Q: What does HSE06+D3 give for As4S5 (P21/m)?
A: The net magnetization is 0.00 μB/atom.

Task: estimate the a photodiode's simulation (drift-diffusion, with HSE06's gap and carriers and r²SCAN's spectrum) result for In3Ga4Sb3Te6 (F222, no. 22) (wavelength: 850, thickness: 800, diameter: 10, bias: 2.8, gap: HSE06, bands: hse06).
Answer: quantum efficiency under 850 nm illumination 95 % and photocurrent density at saturation 15290.4 A/cm²